Within PBEsol, a freestanding [101̄0]-oriented nanowire, 0.93 nm in diameter, of cobalt metal (space group P6₃/mmc) (periodic cell of 28 atoms, current parallel to the wire at 300 K, weighted by atomic-sphere projections) is found to have a fraction of the ballistic conductance carried by undercoordinated atoms of 74.0 %.

Within r2SCAN, a freestanding [110]-oriented nanowire, 1.33 nm in diameter, of elemental tantalum (space group Im3̄m) (periodic cell of 36 atoms, current parallel to the wire at 300 K, weighted by atomic-sphere projections) (remark: magnetic here, unlike the bulk, perhaps spuriously; functionals differ widely on its moments; the k-mesh may miscount a channel) is found to have a fraction of the ballistic conductance carried by undercoordinated atoms of 71.0 %.

Within r2SCAN, a free-standing 1.29 nm thick (100) film of NiAl (space group Pm-3m) (9 atomic layers, both faces Al-terminated, with 6.1 Cl atoms/nm² adsorbed in an ordered layer on the top face, 300 K, current along [010], by projection on atomic spheres) is found to have a proportion of the total ballistic conductance G_bal in the chlorine adlayer of 0.9 %, a layer-resolved ballistic conductance fraction (layer 1 from the top, Al plane) of 2.6 %, a layer-resolved ballistic conductance fraction (layer 2 from the top, Ni plane) of 21.8 %, a layer-resolved ballistic conductance fraction (layer 3 from the top, Al plane) of 2.2 %, a layer-resolved ballistic conductance fraction (layer 4 from the top, Ni plane) of 24.7 % and a layer-resolved ballistic conductance fraction (layer 5 from the top, Al plane) of 2.1 %.

Within r2SCAN, a freestanding 1.9 nm (110) film of ruthenium monoaluminide (space group Pm3̄m) (9 atomic layers thick, top surface covered by an ordered fluorine overlayer at 7.9 atoms nm⁻², T = 300 K, current ∥ [001], from atomic-sphere projections) is found to have a proportion of the total ballistic conductance G_bal in the fluorine adlayer of 0.3 %, a layer-resolved ballistic conductance fraction (layer 1 from the top, mixed Al–Ru plane) of 10.9 %, a layer-resolved ballistic conductance fraction (layer 2 from the top, mixed Al–Ru plane) of 11.2 %, a layer-resolved ballistic conductance fraction (layer 3 from the top, mixed Al–Ru plane) of 9.4 %, a layer-resolved ballistic conductance fraction (layer 4 from the top, mixed Al–Ru plane) of 11.9 % and a layer-resolved ballistic conductance fraction (layer 5 from the top, mixed Al–Ru plane) of 11.3 %.

Within r2SCAN, a freestanding [100]-oriented nanowire, 0.75 nm in diameter, of titanium disilicide (space group Fddd) (bulk lattice parameters a < b < c, periodic unit of 15 atoms with composition Ti₅Si₁₀, conduction along the nanowire at 300 K, resolved by projection onto atom-centered spheres) (remark: partly reconstructed from the ideal cut) is found to have a fraction of the ballistic conductance carried by undercoordinated atoms of 79.0 %.

A freestanding 0.43 nm (100) film of trimolybdenum silicide (space group Pm3̄n) (3-layer slab, Mo/Si-terminated on both sides, transport along the lower-conductivity in-plane <100> direction at 300 K, projected onto atomic spheres) was studied in r2SCAN (remark: magnetic here, unlike the bulk, perhaps spuriously), where its layer-resolved ballistic conductance fraction (layer 1 from the top, mixed Mo–Si plane) equals 43.6 %, its layer-resolved ballistic conductance fraction (layer 2 from the top, Mo plane) equals 15.3 % and its layer-resolved ballistic conductance fraction (layer 3 from the top, mixed Mo–Si plane) equals 41.1 %.

Within r2SCAN, a freestanding 0.56 nm (111) film of PtAl (space group P2₁3) (8-atomic-layer film with inequivalent surfaces, Pt termination on top, cleaved 0.87 Å above the next Al plane, at 300 K, current parallel to [101̄], atomic-sphere projection) is found to have a layer-resolved ballistic conductance fraction (layer 7 from the top, Pt plane) of 37.6 % and a layer-resolved ballistic conductance fraction (layer 8 from the top, Al plane) of 3.0 %.

A freestanding 0.78 nm (001) film of moly disilicide (space group I4/mmm) (6 atomic layers thick, terminated on each side by Si 1.29 Å above the next Mo plane before relaxation, ordered top-side N adsorption at 9.7×10¹⁴ atoms/cm², [010] transport at 300 K, resolved by projection onto atom-centered spheres) was studied in r2SCAN, where its proportion of the total ballistic conductance G_bal in the nitrogen adlayer equals 10.0 %, its layer-resolved ballistic conductance fraction (layer 1 from the top, Si plane) equals 2.2 %, its layer-resolved ballistic conductance fraction (layer 2 from the top, Mo plane) equals 37.4 %, its layer-resolved ballistic conductance fraction (layer 3 from the top, Si plane) equals 2.5 %, its layer-resolved ballistic conductance fraction (layer 4 from the top, Si plane) equals 1.9 % and its layer-resolved ballistic conductance fraction (layer 5 from the top, Mo plane) equals 36.0 %.